Calculated properties

rev-vdW-DF2 gives the reaction Rh(CH2CHCHCH2)(Cp)* + O* → Rh(Cp)* + CH2CHCH(CH2)O* on Rh(100) (remark: this method missed its lab check; an adsorbate's ring lies on the surface, and has nearly left its metal; the saddle is only one stage's, and another may be higher; a lower path, on which other bonds change too, may exist; DFT didn't follow the whole path) an ETS − EIS, with the reactants adsorbed separately as the initial state of 2.51 eV.

rev-vdW-DF2 predicts that the band of the rock of CH3 bonded to Si (mixed with the antisymmetric Si-C stretch of CH3 bonded to Si; the 2nd highest in wavenumber of 3 such; one mode per cell) at the reacting site after the step SiMe3(NMe2) → SiMe3* + NMe2* on clean GaN(10-10) (1.0 nm² per periodic cell) (remark: not checked against measurements; the product may have lower forms) has a surface-normal component of the infrared intensity per cell of 0.0 km/mol.

DFT-r2SCAN gives an In atom (bonded to 6 O; 3.98 Å from the defect) at an O vacancy holding one H (charge -1; as H on metal; the missing O was bonded to 1 In and 2 Ga; nearest metals Ga at 1.7 Å, Ga at 1.9 Å, In at 2.2 Å, In at 3.2 Å and Ga at 3.5 Å) in non-crystalline In-Ga oxide of metal composition In:Ga = 1:2 (remark: not checked against measurements; a learned potential made the glass; the structure isn't a minimum in HSE06; metals trap two of the electrons, and in HSE06 such forms are almost never as stable as charge +1; without the cell's charged background, about 0.2 eV higher per unit of positive charge; with the core hole its sign may differ) an initial-state indium 1s core-electron binding energy minus its mean value in the film without defects of -0.38 eV and an In 1s binding energy shift in the initial-state approximation, relative to the same atom without the defect of 0.12 eV.

DFT-HSE06 predicts that Tc on Al's site in wurtzite AlN (space group P63mc) (charge +2, spin 1, about C3v symmetry, nucleus: Al with 4 N at 1.86 to 1.96 Å, 3.18 Å from the atom with the most spin, mean of 6 alike) has a ²⁷Al nuclear quadrupole coupling constant (NQCC) of 8.10 MHz, an EFG asymmetry (Vxx − Vyy)/Vzz of 0.41, an atomic spin population (Voronoi partitioning) of 0.009 electrons, a s contribution to the site's PAW-sphere spin magnetisation of 0.002 electrons, a site-projected net spin of p character (PAW sphere) of 0.005 electrons and a Nd↑ − Nd↓ in the atom's PAW sphere of 0.001 electrons.

B3LYP-D4/C-PCM gives the intermediate in the aqueous oxidation of the Si-Si bond of Si(OH)F-Si on an edge of a ten-atom cage cut from silicon and capped with H, as on a (100) face (a cluster model of silicon) by H2O2 with HF (3 further explicit waters, etchant at 1 mol/L, its parts already together, multistep oxidation; at this point: adduct) a silicon–silicon separation along the bond to the leaving group of 2.352 Å.

optB86b-vdW on r2SCAN geometries gives a Fe substitutional on N in HfN (space group Fm-3m, cubic) (remark: not checked against measurements) a heat of solution of iron (references: bulk Fe, N2) of 6.05 eV.

LAK on r2SCAN geometries gives a Ga atom (bonded to 4 O; 2.53 Å from the defect) at interstitial H (charge +1; as a hydroxyl; nearest metals Ga at 2.4 Å, Ga at 2.5 Å, Ga at 2.7 Å, Ga at 2.7 Å and In at 3.5 Å) in non-crystalline In-Ga oxide of metal composition In:Ga = 1:5 (remark: such values missed their lab check; a learned potential made the glass; includes a lasting rearrangement of the glass) a ⁷¹Ga QCC (C_Q) of -27.5 MHz.

DFT-r2SCAN predicts that a Ga atom (bonded to 4 O; 3.98 Å from the defect) at an O vacancy with one H 2.5 Å away (charge -1; as H on metal; the missing O was bonded to 2 In and 2 Zn; the metals nearest to the vacant site are In at 1.7 Å, Zn at 1.8 Å, In at 2.1 Å, Zn at 2.3 Å and Ga at 3.4 Å) in low-density amorphous InGaZnO4 (5.24 g/cm³) (remark: such values missed their lab check; a learned potential made the glass; it may ionize in a larger cell; metals trap two of the electrons, and in HSE06 such forms are almost never as stable as charge +1) has a ⁷¹Ga QCC (C_Q) of 5.5 MHz and an electric-field-gradient (EFG) asymmetry η of 0.78.